| Compound | System | Functional | Remark | Result |
|---|---|---|---|---|
| amorphous Al2O3 with 7.2 OH per nm² | reaction PCl3 → PCl2(HO)* + Cl* (in which its P-Cl bond parts, with what it took from the surface in brackets), 1.11 nm² cell | ωB97M-V//r²SCAN+rVV10 | not checked against measurements; a product has no bond to the surface, and might desorb; one patch of a glass that a learned potential made; the slab has a lower form | reaction energy (from the separated reactants to the adsorbed products, with the surface annealed) -1.41 eV |
| antiparallel bilayer SnS2 sliding from AbC AcB to AbC BaC stacking | stacking order: bottom → top, anions: uppercase | optB86b-vdW | not checked against measurements | lattice constant (fixed at the lone layer's) 3.669 Å; change in the electrostatic potential step (vacuum above minus below) -35.1 mV; switchable 2D polarization (half the magnitude of the change in the vertical dipole per area) 0.156 pC/m; 2D elastic constant C11 of one layer 73.3 N/m; 2D elastic constant C12 of one layer 17.4 N/m |